Computed values

With PBEsol, we obtain for Cu₃Ge (Pm-3m, No. 221) a volume of 12 A^3/atom. Calculations on TiSi5C6 (P3m1) with PBEsol yield a volume of 11 A^3/atom. With PBEsol, we obtain for Al₆AsP₃Sb₂ (P1, No. 1) a theoretical bandgap energy of 0.7 eV. Calculations on Ga3P2As (Imm2) with HSE06 (remark: doubtful: the k-points may have missed a band edge, or a crossing of bands) yield a theoretical bandgap energy of 2.2 eV. With r2SCAN+D3(BJ), we obtain for TiSn3Se8 (P2/m) a density of states within about 0.4 eV of the Fermi energy of 0.250 states/eV per atom. Experimentally, ZrCo2 (Fd-3m) has a = 6.94 Å (MgCu2 type) and a density of 8.46 g/cm³. Calculations on C15 ZrCo₂ with r2SCAN yield a unit-cell parameter a of 6.840 Å, a crystal density of 8.679 g/cm³, an average nearest-neighbor distance of 2.558 Å, a distance from cobalt to the closest atom in its first coordination shell of 2.418 Å and a longest Co bond length in the first coordination shell of 2.418 Å. With PBEsol+D3(BJ), we obtain for anti-Ruddlesden–Popper Ca₄Bi₂O a volume of 25 A^3/atom. Calculations on Sr₂P₂O₂S₃ (C2/m, No. 12) with HSE06 yield a theoretical bandgap energy of 1.6 eV. Calculations on Rb₂CrF₄ (I4/mmm, No. 139) with r2SCAN+rVV10 yield a theoretical bandgap energy of 0.0 eV. With PBEsol, we obtain for RbKPdH₂ (I4mm, No. 107) a K_0 of 18 GPa. Calculations on NbAuAl (I4mm, No. 107) with PBEsol yield a volume of 16 A^3/atom. Calculations on HfTiGe4 (Amm2) with HISS+SOC yield a theoretical bandgap energy of 0.0 eV. Calculations on Li₃Ta₂NbO₉ (Cmmm, No. 65) with PBEsol (remark: doubtful) yield a harmonic average of the effective mass of holes over crystal directions of 1.650 m0. Calculations on MgFe₂O₃ (C2/m, No. 12) (under 1.5 GPa pressure) with N12 (remark: not the ground state) yield a density of states within about 0.4 eV of the Fermi energy of 0.631 states/eV per atom and a maximum site-projected spin moment of 3.302 μB. Calculations on LaNiRuSi₂ (I-4m2, No. 119) with HSE06 yield a formation energy from the elements of -0.9 eV atom⁻¹. Calculations on MnFeNiGa (F-43m) with HSE06 (remark: doubtful) yield a formation energy from the elements of -0.1 eV atom⁻¹.